DFT results

Calculations on PbNi2Br6 (P-31m) with DFT (LDA) yield a volume of 25.4 Å³/atom.
With DFT-PBEsol, we obtain for MoGaO2 (R-3m) a volume of 11.3 Å³/atom.